When PtIrBaS2O4 in C2 is calculated with LDA (remark: doubtful: it includes the strain energy of another functional's geometry), the enthalpy of mixing ΔH_mix from the P312 end members BaIrPtO6 and BaIrPtS6 is 33.76 meV per atom.

We ran r2SCAN+SOC on CsRbPdSe2 in C2/m and found that its electron effective mass m* is 0.80 m_0.

When the (010) facet of Au7Zn2Ga2 intermetallic in Imm2 (12.4 Å film) is calculated with PBEsol, the electron work function is 4.78 eV.

When Ge on the As site (GeAs) (site 2 of 3) in In6As5Sb in P-1 (1 in 10) is calculated with LDA (remark: doubtful: it includes the strain energy of another functional's geometry), the substitution energy E_sub is 0.70 eV.

When a neutral Se-on-Na antisite (SeNa) (site 2 of 2) in BeNa2GeSe4 in I-4 (32-atom cell) is calculated with HSE06, the calculated HOMO-LUMO gap is 0.000 eV.

We ran MACE-MPA-0 (machine-learned potential) on Ir on the Si site (IrSi) in beta-Si3N4 (1 in 18) and found that its substitution energy E_sub is 7.90 eV.

We ran PBEsol on Se on the S site (SeS) (4-fold site) in MgTi4S8 (magnesium titanium sulfide) in R-3m (3.12% Se) and found that its average DOS within approximately ±0.4 eV of the Fermi level is 0.436 states/eV per atom.

When Ru substituting for Ga (site 1 of 2) in InGaP2 in P1 (1 in 8) is calculated with r2SCAN, the substitution energy E_sub is 1.71 eV.

We ran r2SCAN+D3(BJ) on the (010) facet of BeCdSe2 (beryllium cadmium selenide) in Pmc21 (20.9 Å film) and found that its specific surface energy is 0.59 J/m2.

When Si4As3NO2 in P1 is calculated with r2SCAN, the E_form is -0.93 eV/atom.

We ran r2SCAN on a neutral Mn-on-Ni antisite (site 2 of 5) in VMnNi14 in P4/mmm (32-atom cell, from the pure elements) (remark: doubtful) and found that its ΔEf is -0.77 eV.

We ran r2SCAN+rVV10 on PbN3Br in Pnma and found that its calculated Eg^dir is 3.144 eV.